Computed values

SnZnSeTe in Pm; HSE06; calculated band-gap energy 0.45 eV
In₆P₃As₂Sb in P4̄m2; PET-MAD-S 1.6 (machine-learned potential); E_form -0.33 eV per atom
V₂TaNbC₄ in Pmmm; PBEsol; lowest q = 0 optical phonon frequency ν_opt (minus sign if imaginary) 87.49 cm-1
TiPtAu₂ in P4/mmm; HSE06; K0 162 GPa